DFT results

| Formula | Symmetry | Method | Volume per atom [A^3/atom] |
|---|---|---|---|
| BeK<sub>2</sub>SiS<sub>4</sub> | P2/c, No. 13 | r2SCAN | 24.4 |
| TiKO<sub>2</sub> | R-3m, No. 166 | r2SCAN | 12.6 |
| Hf2ZrC2N | P4/nmm | PBEsol | 12.1 |
| InSiO2(AsO4) | C2 | HSE06 | 13.2 |